Computed values

1. GdO in P21/m: r²SCAN maximum local magnetic moment 6.90 μB, saturation magnetic polarisation J_s 0.00 T, magnitude of the spin polarisation of the Fermi-level density of states 0.00 %, min(E_non-FM) − E_FM -23 meV per magnetic atom
2. LuNbO3 in R-3: r²SCAN ρ 7.71 g/cc, formation energy with respect to competing phases 116 meV/atom, cohesive energy 6.99 eV atom⁻¹
3. IrMoO5 in P21/c: r2SCAN+rVV10 V/N 11.0 Å^3/atom
4. CrSeI in Pmmn, transition: either: HSE06 fit to orders, Monte Carlo magnetic ordering temperature from HSE06 energy mapping 173 K
5. NaAgSiF6 in P321: r²SCAN calculated smallest direct gap 3.61 eV
6. ordered Sn0.75Ge0.25 in P-4m2: r²SCAN ρ 5.55 g/cc, formation energy with respect to competing phases 40 meV/atom, cohesive energy 3.38 eV atom⁻¹, electronic density of states at the Fermi level N(E_F) 0.04 per eV per atom
7. FeTi3S6 in P-31c: r²SCAN ρ 3.70 g/cc, cohesive energy 5.03 eV atom⁻¹, electronic density of states at the Fermi level N(E_F) 0.344 per eV per atom
8. YPt7In2 in I4/mmm: r²SCAN net spin moment 0.00 μB per atom